Computed values

clean TiN(100), reaction C6H4N3* + H2 → benzotriazole + H* at a full inhibitor layer of benzotriazole (bound by benzotriazole → C6H4N3* + ½ H2; 5.0 per nm²), A = 1.78 nm², P = 10 Pa | transition-state theory on optB88-vdW//r2SCAN+rVV10 (remark: r2SCAN+rVV10 missed its lab check on layers' densities and losses; the loss may only thin the layer) | log10 of the net rate per site in s⁻¹ at 150 °C, ignoring competing reactions: -14.7 | log10 of the net rate per site in s⁻¹ at 250 °C, ignoring competing reactions: -10.3 | log10 of the net rate per site in s⁻¹ at 350 °C, ignoring competing reactions: -7.2 | log10 of the net rate per site in s⁻¹ at 450 °C, ignoring competing reactions: -5.1
amorphous HfO2 with 6.7 OH per nm², reaction O-[C6H11]* + MoO2Cl2 → O-MoOCl2(O[C6H11])* at a full inhibitor layer of 3-hexyne (bound by hexyne + H* → C6H11*; 2.5 per nm²), less one molecule per cell,, 1.19 nm² cell, gas at 10 Pa | transition-state theory on rev-vdW-DF2//r2SCAN+rVV10 (remark: not checked against measurements; from a constrained structure, not a true saddle; one patch of a glass that a learned potential made; the product can fall back, so it assumes a further step that takes 1 s; with estimated vibrations) | log10 of the net rate per site in s⁻¹ at 250 °C, ignoring competing reactions: -8.5 | log10 of the net rate per site in s⁻¹ at 400 °C, ignoring competing reactions: -9.5 | log10 of the net rate per site in s⁻¹ at 550 °C, ignoring competing reactions: -10.3
clean Mo(110) surface, reaction MoF6 → MoF6* (between the inhibitors) at a full inhibitor layer of trimethoxy(propyl)silane (bound by Si(nPr)(OMe)3 → SiC5H13O2* + CH2O* + ½ H2; 2.0 per nm²), A = 1.54 nm², P = 10 Pa | transition-state theory on rev-vdW-DF2//r2SCAN+rVV10 (remark: not checked against measurements; from a constrained structure, not a true saddle; other bonds change too; the adsorbed precursor is ionized, so this holds only at about one per cell; the top may be a constrained point on the way into the layer; with estimated vibrations) | log10 of the net rate per site in s⁻¹ at 250 °C, ignoring competing reactions: 4.2 | log10 of the net rate per site in s⁻¹ at 400 °C, ignoring competing reactions: 4.1 | log10 of the net rate per site in s⁻¹ at 550 °C, ignoring competing reactions: 4.1
pristine cubic TaN(100), distorted, reaction [C2H3O2]* + Ta(NMe2)5 → NMe2* + [C2H3O2]Ta(NMe2)4* (Ta(NMe2)5 = pentakis(dimethylamido)tantalum) at a full inhibitor layer of acetic acid (bound by AcOH → C2H3O2* + ½ H2; 5.2 per nm²), less one molecule per cell,, A = 1.54 nm², P = 10 Pa | transition-state theory on optB88-vdW//r2SCAN+rVV10 (remark: not checked against measurements; from a constrained structure, not a true saddle; its electronic state is in doubt; other bonds change too; the ideal slab's distortion is peculiar to this cell; with estimated vibrations) | log10 of the net rate per site in s⁻¹ at 150 °C, ignoring competing reactions: -27.8 | log10 of the net rate per site in s⁻¹ at 250 °C, ignoring competing reactions: -23.5 | log10 of the net rate per site in s⁻¹ at 350 °C, ignoring competing reactions: -20.6
amorphous MoO3 with 4.1 OH per nm² (a model of molybdenum's native oxide), reaction Hf(MeCp)2Me2 → C14H19Hf* + H* (by C-H scission; Hf(MeCp)2Me2 = dimethylbis(methylcyclopentadienyl)hafnium), 1.46 nm² cell, gas at 10 Pa | transition-state theory on HSE06-D3(BJ)//r2SCAN+rVV10 (remark: r2SCAN+rVV10 missed its lab check on sticking probabilities; a higher saddle may lie on the way; an unconfirmed saddle; an upper limit; one patch of a glass that a learned potential made; other bonds change too; with estimated vibrations) | log10 of the net rate per site in s⁻¹ at 150 °C, ignoring competing reactions: -8.6 | log10 of the net rate per site in s⁻¹ at 250 °C, ignoring competing reactions: -7.3 | log10 of the net rate per site in s⁻¹ at 350 °C, ignoring competing reactions: -6.4 | log10 of the net rate per site in s⁻¹ at 450 °C, ignoring competing reactions: -5.7
methylated a-SiO2 slab modeling SiOCH, bearing 2.8 Si-CH3 groups and 1.4 OH groups per nm², reaction C10H23Si* + H2 → C10H24Si + H* at a full inhibitor layer of (dimethylamino)dimethyl(octyl)silane (bound by SiMe2(nOct)(NMe2) + H* → SiC10H23* + C2H7N; 0.7 per nm²), A = 1.45 nm², P = 10 Pa | transition-state theory on r2SCAN+rVV10 (remark: this method missed its lab check on layers' densities and losses; crowded by its periodic images; one patch of a glass that a learned potential made; the slab may have a lower form) | log10 of the net rate per site in s⁻¹ at 150 °C, ignoring competing reactions: -27.9 | log10 of the net rate per site in s⁻¹ at 250 °C, ignoring competing reactions: -22.0 | log10 of the net rate per site in s⁻¹ at 350 °C, ignoring competing reactions: -17.9 | log10 of the net rate per site in s⁻¹ at 450 °C, ignoring competing reactions: -15.0
bare W(110), reaction HfCl4 → HfCl3* + Cl* at a full inhibitor layer of pinacolborane (bound by HBpin → BC6H12O2* + ½ H2; 2.7 per nm²), less one molecule per cell,, 1.48 nm² cell, gas at 10 Pa | transition-state theory on r2SCAN+rVV10 (remark: not checked against measurements; the inhibitors move aside, over an unknown barrier; the product can fall back, so it assumes a further step that takes 1 s; with estimated vibrations) | log10 of the net rate per site in s⁻¹ at 150 °C, ignoring competing reactions: -2.2 | log10 of the net rate per site in s⁻¹ at 250 °C, ignoring competing reactions: -1.7 | log10 of the net rate per site in s⁻¹ at 350 °C, ignoring competing reactions: -1.4
amorphous Si3N4 with surface densities of 4.3 NH2 and 4.3 NH per nm², reaction N-H* + Ru(tmm)(CO)3 → N-Ru(CO)3(tmm·H)* (Ru(tmm)(CO)3 = tricarbonyl(trimethylenemethane)ruthenium) at a full inhibitor layer of pinacolborane (bound by HBpin + H* → BC6H12O2* + H2; 1.7 per nm²), less one molecule per cell,, A = 1.16 nm², P = 10 Pa | transition-state theory on r2SCAN+rVV10 (remark: not checked against measurements; its edge-sharing tetrahedra may be unusually reactive; one patch of a glass that a learned potential made; the product can fall back, so it assumes a further step that takes 1 s; the slab has a lower form; with estimated vibrations) | log10 of the net rate per site in s⁻¹ at 150 °C, ignoring competing reactions: -11.5 | log10 of the net rate per site in s⁻¹ at 250 °C, ignoring competing reactions: -11.9 | log10 of the net rate per site in s⁻¹ at 350 °C, ignoring competing reactions: -12.1
OH/H-terminated Si0.5Ge0.5(100) (Si-OH and Ge-H on every dimer, alternating from side to side along the row), reaction O-[C3H9Si]* + Ru(EtCp)2 → O-Ru(EtCp)* + [C3H9Si]EtCp (Ru(EtCp)2 = bis(ethylcyclopentadienyl)ruthenium) at a full inhibitor layer of (dimethylamino)trimethylsilane (bound by SiMe3(NMe2) + H* → SiC3H9* + C2H7N; 3.3 per nm²), A = 1.22 nm², P = 10 Pa | transition-state theory on HSE06-D3(BJ)//r2SCAN+rVV10 (remark: not checked against measurements; from a constrained structure, not a true saddle; one random arrangement of the alloy; the final products' energy is unknown; with estimated vibrations) | log10 of the net rate per site in s⁻¹ at 150 °C, ignoring competing reactions: -77.6 | log10 of the net rate per site in s⁻¹ at 250 °C, ignoring competing reactions: -62.9 | log10 of the net rate per site in s⁻¹ at 350 °C, ignoring competing reactions: -53.0
clean Ru(0001) surface, reaction PC4H11O3* + PC4H10O3* → P2C8H19O5* + H2O* at a full inhibitor layer of butylphosphonic acid (bound by BuPO3H2 → PC4H10O3* + ½ H2; 5.7 per nm²), supercell area of 1.57 nm² | transition-state theory on rev-vdW-DF2//r2SCAN+rVV10 (remark: r2SCAN+rVV10 missed its lab check on layers' densities and losses; a lower path may exist; faster ways of decomposing weren't searched; other bonds change too; the product can fall back, so it assumes a further step that takes 1 s; the products may lie far above their lowest places; with estimated vibrations) | log10 of the net rate per site in s⁻¹ at 150 °C, ignoring competing reactions: -10.2 | log10 of the net rate per site in s⁻¹ at 250 °C, ignoring competing reactions: -8.3 | log10 of the net rate per site in s⁻¹ at 350 °C, ignoring competing reactions: -7.0 | log10 of the net rate per site in s⁻¹ at 450 °C, ignoring competing reactions: -6.0
clean Cu(111) surface, reaction HfCp2Me2 → HfC11H13* + CH3* (HfCp2Me2 = bis(cyclopentadienyl)dimethylhafnium) at a full inhibitor layer of aniline (bound by aniline → C6H6N* + ½ H2; 5.4 per nm²), less one molecule per cell,, A = 1.48 nm², P = 10 Pa | transition-state theory on optB88-vdW//r2SCAN+rVV10 (remark: not checked against measurements; a surface atom is drawn up, over an unknown barrier; from a constrained structure, not a true saddle; the final products' energy is unknown; with estimated vibrations) | log10 of the net rate per site in s⁻¹ at 150 °C, ignoring competing reactions: -45.8 | log10 of the net rate per site in s⁻¹ at 250 °C, ignoring competing reactions: -37.4 | log10 of the net rate per site in s⁻¹ at 350 °C, ignoring competing reactions: -31.7
clean Ta(110) surface, reaction Hf(NMe2)4 → HfC6H18N3* + C2H5N* + H* (in which further bonds part too; Hf(NMe2)4 = tetrakis(dimethylamido)hafnium), A = 1.23 nm², P = 10 Pa | transition-state theory on rev-vdW-DF2//r2SCAN+rVV10 (remark: this method missed its lab check on sticking probabilities; crowded by its periodic images; other bonds change too; with estimated vibrations) | log10 of the net rate per site in s⁻¹ at 150 °C, ignoring competing reactions: 4.1 | log10 of the net rate per site in s⁻¹ at 250 °C, ignoring competing reactions: 4.1 | log10 of the net rate per site in s⁻¹ at 350 °C, ignoring competing reactions: 4.0 | log10 of the net rate per site in s⁻¹ at 450 °C, ignoring competing reactions: 4.0
bare amorphous Al2O3 surface, reaction [C6H5N]H* + Ru(EtCp)2 → [C6H5N]Ru(EtCp)* + EtCpH (Ru(EtCp)2 = bis(ethylcyclopentadienyl)ruthenium) at a full inhibitor layer of aniline (bound by aniline → C6H6N* + H*; 2.7 per nm²), less one molecule per cell,, A = 1.11 nm², P = 10 Pa | transition-state theory on optB88-vdW//r2SCAN+rVV10 (remark: not checked against measurements; crowded by its periodic images; one patch of a glass that a learned potential made; with estimated vibrations) | log10 of the net rate per site in s⁻¹ at 150 °C, ignoring competing reactions: -30.0 | log10 of the net rate per site in s⁻¹ at 250 °C, ignoring competing reactions: -21.7 | log10 of the net rate per site in s⁻¹ at 350 °C, ignoring competing reactions: -17.5
(0001) surface of cobalt with all fcc hollow sites occupied by hydrogen atoms, reaction Ru(EtCp)2 → Ru(EtCp)* + EtCp* (Ru(EtCp)2 = bis(ethylcyclopentadienyl)ruthenium), A = 0.84 nm², P = 10 Pa | transition-state theory on optB88-vdW//r2SCAN+rVV10 (remark: r2SCAN+rVV10 missed its lab check on sticking probabilities; a higher saddle may lie on the way; an unconfirmed saddle; another reaction may be faster; crowded by its periodic images; the product can fall back, so it assumes a further step that takes 1 s; with estimated vibrations) | log10 of the net rate per site in s⁻¹ at 150 °C, ignoring competing reactions: -17.8 | log10 of the net rate per site in s⁻¹ at 250 °C, ignoring competing reactions: -16.8 | log10 of the net rate per site in s⁻¹ at 350 °C, ignoring competing reactions: -16.3 | log10 of the net rate per site in s⁻¹ at 450 °C, ignoring competing reactions: -15.9
clean Pt(111) surface, reaction Hf(NMe2)4 → Hf(NMe2)3* + NMe2* (Hf(NMe2)4 = tetrakis(dimethylamido)hafnium) at a full inhibitor layer of pyridine (bound by pyridine → C5H4N* + ½ H2; 4.2 per nm²), less one molecule per cell,, A = 1.67 nm², P = 10 Pa | transition-state theory on r2SCAN+rVV10 (remark: not checked against measurements; from a constrained structure, not a true saddle; the product can fall back, so it assumes a further step that takes 1 s; with estimated vibrations) | log10 of the net rate per site in s⁻¹ at 150 °C, ignoring competing reactions: -27.7 | log10 of the net rate per site in s⁻¹ at 250 °C, ignoring competing reactions: -25.9 | log10 of the net rate per site in s⁻¹ at 350 °C, ignoring competing reactions: -24.7